DFT results

We ran transition-state theory on r2SCAN+rVV10 on the reaction O-SiH2(NHtBu)* + H2O → O-SiH2(OH)* + tBuNH2 (co-reactant's ligand exchange; following O-H* + SiH2(NHtBu)2 → O-SiH2(NHtBu)* + tBuNH2; the grafted Si is bonded to one O of the surface) on amorphous InGaZnO4 with 6.9 OH/nm² (surface cell area 1.16 nm²) (remark: this method missed its lab check on barriers; one patch of a glass that a learned potential made) and found that its log10 of the reaction rate per free site in s⁻¹ from the gas at 1 Torr and 100 °C is 4.4, its log10 of the reaction rate per free site in s⁻¹ from the gas at 1 Torr and 200 °C is 3.7, its log10 of the reaction rate per free site in s⁻¹ from the gas at 1 Torr and 300 °C is 3.3, its log10 of the reaction rate per free site in s⁻¹ from the gas at 1 Torr and 400 °C is 3.0, its log10 of the rate coefficient in s⁻¹ for crossing the barrier out of the adsorbed state at 100 °C is 6.8 and its log10 of the rate coefficient in s⁻¹ for crossing the barrier out of the adsorbed state at 200 °C is 8.0. We ran HSE06-D3(BJ)//r2SCAN+rVV10 on the etch step (*F)2(*O)3AlF → the surface without it + AlF3(g) (AlF3 leaving; once the site has reacted with 3 HF) on bare α-Al2O3(0001) (1.37 nm² cell) (remark: not checked against measurements; it's only for a move to another site; other bonds change too; the saddle may be that of another motion) and found that its barrier for the reverse step, starting from the adsorbed products is 2.55 eV and its effective activation energy Ea,eff (largest uphill climb from any state to a later one, desorption included) is 5.97 eV. When the reaction Rh(MeCp)(chd)(g) + 33/2 H2(g) → Rh(s) + 12 CH4(g) (chd: 1,3-cyclohexadiene) is calculated with ωB97M-V with measured sublimation enthalpies (remark: this method missed its lab check), the ΔH(298 K) of reaction is -12.43 eV. When the aqueous cleavage of the Si-O bond of Si(CH3)2(OH)-OH (a cluster model of a low-k organosilicate) by HF (3 further explicit waters, etchant at 1 mol/L, an alternative to the lowest path found, direct path with no adduct) is calculated with ωB97M-V/SMD//B3LYP-D4 (remark: this method missed its lab check), the Gibbs free energy barrier at 25 °C (largest rise from the reactants or any preceding minimum) is 97.7 kJ/mol. We ran r2SCAN+rVV10 on W adatom on a free-standing 1H-MoS2 monolayer containing a single top-layer S vacancy (adsorbed from above, 80-atom sheet supercell) and found that its E_HOMO vs. vacuum level on the side with the atom is -5.13 eV and its lowest unoccupied eigenvalue aligned to the electrostatic vacuum potential on the atom's side is -4.43 eV. We ran rev-vdW-DF2//r2SCAN+rVV10 on the reaction H* + H* → H2(g) (recombinative desorption) at two neighbouring atoms of a step's edge (Si-H and Si-H) on H-terminated 4H-SiC(000-1) with bilayer steps (surface cell area 2.62 nm²) (remark: not checked against measurements; a structure isn't fully relaxed; its electronic state is in doubt) and found that its ΔE_rxn (separated products) is 3.07 eV and its desorption energy E_des (gaseous product) is 0.06 eV. When wurtzite AlN with Be on 6.25% of the cation sites and compensating vacancies on 2.08% of the N sites (stress-free, one quasi-random Al45Be3N47 cell) is calculated with r2SCAN+rVV10, the theoretical density is 3.189 g/cm3, the effective polar phonon frequency perpendicular to c is 662 1/cm and the effective IR-active phonon frequency for E ∥ c is 613 1/cm. We ran HSE06 on r2SCAN geometries on an O atom (bonded to 2 In and 2 Zn; 2.80 Å from the defect) at an O vacancy holding one H (charge +1; as H on metal; the missing O was bonded to 1 In and 3 Zn; nearest metals Zn at 1.8 Å, In at 2.1 Å, Zn at 2.3 Å, Zn at 2.5 Å and Zn at 3.6 Å) in In-Ga-Zn oxide (amorphous, 1:1:2 metal atomic ratio) (remark: such values missed their lab check; a learned potential made the glass) and found that its oxygen-17 quadrupolar coupling C_Q is -3.79 MHz. We ran ωB97M-V//ωB97X-D3(BJ) on the gas-phase ligand-exchange reaction SiHCl3 + Zn(C2H5)2 → SiHCl2CH2CH3 + Zn(C2H5)Cl and found that its Eckart tunneling coefficient of the highest-lying transition state at 100 °C is 1, its Eckart tunneling coefficient of the highest-lying transition state at 200 °C is 1, its Eckart tunneling coefficient of the highest-lying transition state at 300 °C is 1 and its Eckart tunneling coefficient of the highest-lying transition state at 400 °C is 1. When monoclinic hafnium(IV) oxide (HfO2) in P21/c, no. 14 (monoclinic baddeleyite phase, a < b < c, β = 100°, [101] tension, all other stress components relaxed) is calculated with RPBE (remark: not checked against measurements), the engineering strain corresponding to the ideal tensile strength is 4.4 %. When LiTaO3 in R3c (LiNbO3-type structure, in shear on (11-20) along [1-100], other stresses relaxed) is calculated with DFT-r2SCAN (remark: past the first instability in r2SCAN), the true shear stress at a shear strain of 17.5% is 11.9 GPa, the true shear stress at a shear strain of 18.4% is 11.7 GPa, the true shear stress at a shear strain of 19.2% is 11.4 GPa and the true shear stress at a shear strain of 21% is 7.50 GPa. We ran HSE06 on r2SCAN geometries on an H atom (neighbours Ga at 1.79 Å (which has 4 O); nearest O at 1.94 and 2.21 Å) at interstitial H (charge 0; as H on metal; nearest metals Ga at 1.8 Å, Ga at 2.5 Å, Ga at 2.5 Å, Ga at 2.8 Å and Ga at 3.0 Å) in non-crystalline Ga2O3 (remark: a learned potential made the glass; this form is never the stable one in HSE06) and found that its atomic s spin population ρs in the PAW sphere is 0.244 electrons. When the band of the antisymmetric C-H stretch of CH3 bonded to O (the higher in wavenumber of 2 such; 2 modes per cell) at the reacting site after the step Si-H* + Si(nPr)(OMe)3 → Si-Si(nPr)(OMe)2* + MeOH on Si(100)-(2×1) with the dangling bond of each dimer atom saturated by H (1.2 nm² supercell) is calculated with r2SCAN+rVV10 (remark: the product may have lower forms), the harmonic frequency ω of the band's lowest-frequency mode is 3090 1/cm and the highest harmonic normal-mode frequency within the band is 3094 1/cm. When the reaction SnH2Cl2⁺(g) → SnHCl2(g) + H⁺(g) is calculated with ωB97M-V//ωB97X-D3(BJ) (remark: not checked against measurements), the dissociation energy D_0 is 5.82 eV. When Ru_i diffusion in hexagonal zirconium (Zr) in P63/mmc, no. 194 is calculated with DFT-r2SCAN (remark: not checked against measurements), the E_sol of Ru at the highest saddle point (μ_Ru = E_bulk) is 0.98 eV. We ran DFT-r2SCAN on Zr on Al's site in InAl7N8 in Cm (an ordered alloy, on the 4b site with 4 N neighbours at a mean 1.90 Å) and found that its nearest-neighbor Zr-N distance (charge state 0) is 2.07 Å and its magnitude of the Zr displacement from its lattice site for defect charge 0 is 0.22 Å.